Simulation summary

With GFN1-xTB (tight binding), we obtain for wurtzite GaAs in P63mc (-2.25% uniaxial strain along [11-20], other dimensions held) a lowest zone-center optical phonon frequency (negative if imaginary) of 44.73 1/cm.
Calculations on HAsTe3 in No. 148 with LDA yield a lowest zone-center optical phonon frequency (negative if imaginary) of -688.6 1/cm.